Simulation summary

With r2SCAN+U+rVV10, we obtain for the (112) surface of CuReO4 (Cmcm) a surface energy per unit area of 0.37 J m⁻².
With r2SCAN, we obtain for the TiSn2O6 (3 1 1) surface (Pbcn) a surface energy per unit area of 1.32 J m⁻².
With r2SCAN, we obtain for the (0001) surface of BeAl2C2 (P63/mmc) (remark: may be polar) a surface energy per unit area of 1.57 J m⁻².
With r2SCAN, we obtain for the VMo7 (1 0 0) surface (P4/mmm) a surface energy per unit area of 3.04 J m⁻².
Calculations on the Cd30SnSe22S10 (1 0 0) surface (Cm) with r2SCAN+rVV10 (remark: may be polar) yield a surface energy per unit area of 0.54 J m⁻².
With r2SCAN, we obtain for the ZnZrSn5O13 (1 0 0) surface (C2/m) a surface energy per unit area of 1.15 J m⁻².
Calculations on the Ca6IrCu5As6 (11-23) surface (P-62m) with r2SCAN yield a surface energy per unit area of 1.03 J m⁻².
Calculations on the Cu7Au5 (0 0 1) surface (C2/m) with r2SCAN yield a surface energy per unit area of 1.08 J m⁻².